Simulation summary

- chalcopyrite silver aluminium selenide: r²SCAN net spin moment 0.00 μ_B/atom